[HSE06] orthorhombic Ni₂Cu₂Pd₄Mn (space group Imm2, #44) (remark: doubtful: it includes the strain energy of another functional's geometry): mixing energy relative to MnPd₄Cu₄ and MnPd₄Ni₄ in the I4/mmm structure = 0.355 meV atom⁻¹